We ran DFT-PBEsol on Sr2HfNbO6 [P4/mmm] and found that its density of states within about 0.2 eV of the Fermi level is 0.230 states/eV per atom. We ran LDA+SOC on MoSn₂Se₃Te₃ [P3m1, No. 156] and found that its density of states within about 0.2 eV of the Fermi level is 0.347 states/eV per atom.